formula; case; method; remark; isotropic ²⁹Si hyperfine parameter A_iso [MHz]; axial spin-dipolar term b of the ²⁹Si A-tensor (A∥ = a_iso + 2b) [MHz]
diamond cubic silicon; vanadium in an interstitial position, charge +1, spin 2, about D2d symmetry, nucleus: Si with 4 Si at 2.35 to 2.36 Å, 6.1 Å from the atom with the most spin, mean of 8 alike; DD-PBE0 on HSE06 geometries; "the ground state is unsure; the isotropic part lacks core polarization"; -1.80; -0.21
4H-silicon carbide; defect pair of fluorine in an interstitial position and fluorine in an interstitial position, 4H polytype, charge -1, spin 1/2, about Cs symmetry, nucleus: Si with 4 C at 1.85 to 1.89 Å, 4.41 Å from the atom with the most spin; PBEsol on HSE06 geometries; "this charge is never the stable one; the isotropic part lacks core polarization"; -7.63; -1.20
beta-silicon nitride; iron on the silicon site, charge -2, spin 2, about Cs symmetry, nucleus: Si with 4 N at 1.66 to 1.76 Å, 3.14 Å from the atom with the most spin, mean of 2 alike; r²SCAN on HSE06 geometries; the isotropic part lacks core polarization; -4.12; -0.47